First-principles data

[DFT (PBEsol)] Ta3W2Mo2P7 in P3m1, neutral B interstitial, 42-atom cell: density of states within about 0.4 eV of the Fermi level = 0.380 states/eV per atom